LDA gives rock-salt MgO with 4 Sr for Mg in 16 formula units (one quasi-random cell, stress-free, space group Cm, pseudocubic axes a ≤ b ≤ c, single domain at 0 K and fixed strain) (remark: the same calculation in r2SCAN+rVV10 missed its lab check; a very soft mode makes the permittivity uncertain along one axis; the cell is polar, so this may be a frozen ferroelectric's response; r2SCAN+rVV10 misses the rise in permittivity seen in real (Be,Mg)O films) a mean static permittivity of 76.5, a static permittivity along a of 95.3, a static permittivity along b of 95.3 and a static permittivity along c of 38.9.

transition-state theory with Eckart tunneling on PBE0-D3(BJ)//ωB97X-D3(BJ) gives the gas-phase ligand exchange BBr3 + SiH2Cl2 → BBr2Cl + SiH2BrCl (remark: not checked against measurements) a log10 of the rate constant in cm³ molecule⁻¹ s⁻¹ (100 °C, high-pressure limit) of -28.6, a log10 of the rate constant in cm³ molecule⁻¹ s⁻¹ (200 °C, high-pressure limit) of -25.7, a log10 of the rate constant in cm³ molecule⁻¹ s⁻¹ (300 °C, high-pressure limit) of -23.7 and a log10 of the rate constant in cm³ molecule⁻¹ s⁻¹ (400 °C, high-pressure limit) of -22.4.

transition-state theory on r2SCAN+rVV10 predicts that the etch step (*O)3Si(OH) + HF(g) → (*O)2SiF(OH) + *OH (HF breaking the Si-O back bond) on amorphous SiO2 with a free OH density of 1.4 nm⁻² (initial d(Si-O) = 1.62, 1.64, 1.64, 1.66 Å at the reacting Si, 1.64 Å bond broken, cell area 1.45 nm²) (remark: this method missed its lab check on barriers; one patch of a glass that a learned potential made; one site of one small amorphous model; the surface is metastable, as it has a lower form) has a log10 of the rate of crossing the barrier in s⁻¹ (from the gas at 1 Torr, per free site, 250 °C) of -1.9 and a log10 of the rate of crossing the barrier in s⁻¹ (from the gas at 1 Torr, per free site, 600 °C) of -0.3.

PBEsol on HSE06 geometries predicts that the O_i-O_i complex in m-zirconia (charge +1, spin 1/2, about C1 symmetry, nucleus: Zr with 8 O at 2.10 to 2.28 Å, 2.22 Å from the atom with the most spin) (remark: the sign means little, as η is near 1) has a quadrupole coupling eQVzz/h of ⁹¹Zr of -29.6 MHz.

r2SCAN on r2SCAN+rVV10 geometries gives a C atom (in C6H18HfN3; bonded to 3 H and N; C-N 1.48 Å; one of 5 alike) of the adsorbed product of the step Hf(NMe2)4 → Hf(NMe2)3* + NMe2* on bare AlN(10-10) (coverage 1.08 per nm²) (remark: the product may have lower forms) a Bader charge of C (ground state) of 0.27 e, a Bader charge of C (with the core hole, counting its charge) of -0.81 e, an adsorbate's gain of Bader electrons with the core hole (which overstates the charge transfer) of 0.17 and a range of the initial-state C 1s shifts over the like atoms (highest less lowest) of 0.19 eV.

RPBE//rev-vdW-DF2 predicts that the reaction Ru(cyclo[C(CHCH3)CHCHCHCH])* → Ru* + cyclo[C(CHCH3)CHCHCHCH]* on Ru/Si-terminated CsCl-type RuSi(110) has an activation barrier from the adsorbed reactant of 2.21 eV.

HSE06 gives a C dangling bond (backed by three C, a C on a Si site of the top layer) with added H near the interface of SiO2 on the polar faces of 4H-SiC (model 4) (depth 1.1 Å in the 4H-SiC, SiO2 on Si-face (0001), interface 1) (remark: one site in one model; a lower structure may be missing; this method missed its lab check) a passivation reaction energy (negative if exothermic) exchanging atoms with H2 molecules (Fermi level at mid-gap of 4H-SiC) of -1.81 eV.

PBEsol ΔSCF on r2SCAN+rVV10 geometries gives a surface N atom (bonded to 2 Si, and to Al of the adsorbate; 1.4 Å below the adsorbate-free surface's top heavy atom) beside the adsorbed product of the step N-AlEt2* + NH3 → N-AlEt(NH2)* + C2H6 (earlier: AlEt3 monomer binds at N-H and loses Et as C2H6) on β-Si3N4(0001) (6.0 NH2/nm², 6.0 NH/nm²) (0.67 nm⁻² coverage) (remark: its lab check passed, but had no case like this; the product may have lower forms) a core-level N 1s binding energy (from the vacuum level of the adsorbate-free surface, calibrated to one measured line) of 400.09 eV and a core-level N 1s binding-energy shift (relative to the substrate's own line) of -0.46 eV.